Simulation summary

Q: What does GGA-PBEsol give for the band of the antisymmetric Si-Cl stretch of Cl bonded to Si (2 modes per cell) at the reacting site after the step SiHCl3(g) → SiCl3* + H* (at two bonded surface atoms (bare Si and bare Si)) on (110)-oriented silicon with hydrogen surface termination outside the reaction site (1.3 nm² supercell) (remark: the product may have lower forms)?
A: The ω_harm (intensity-weighted mean) is 550 cm⁻¹.

Q: What does HSE06 at r2SCAN's lattice give for the As_Si–B_Si center in quartz (SiO2) (P3221, no. 154) (charge 0, C1 symmetry, local vibrational mode: the 2nd highest of 3, in a phonon gap) (remark: its lab check passed, but had no case like this; the structure may be metastable in r2SCAN)?
A: The harmonic vibrational frequency is 952 cm⁻¹.